Computed values

HSE run on monoclinic InSbF6 [#12], -3% uniaxial strain along [100] finished: distance from indium to the furthest atom in its first coordination sphere = 2.089 Å, strain averaged over the two transverse directions = 0.451 %
r²SCAN run on monoclinic InGaPAs [#8], +3% uniaxial strain along [001] finished: distance from indium to the furthest atom in its first coordination sphere = 2.636 Å, strain averaged over the two transverse directions = -0.705 %